A surface Co atom (bonded to 9 Co, and to Ga of the adsorbate; 0.2 Å above the adsorbate-free surface's top heavy atom; one of 3 alike) beside intact adsorbed GaEt3 on clean Co(0001) (at a coverage of 1.19/nm²) was studied in r²SCAN on r²SCAN+rVV10 geometries (remark: at best metastable, as a reacted form is lower), where its Bader charge of Co (ground state) equals 0.06 e, its Bader charge of Co (with the core hole, counting its charge) equals -0.03 e, its local spin moment of Co (ground state) equals 1.79 μB, its local spin moment of Co (with the core hole) equals 0.48 μB and its range of the initial-state Co 2p3/2 shifts over the like atoms (highest less lowest) equals 0.09 eV.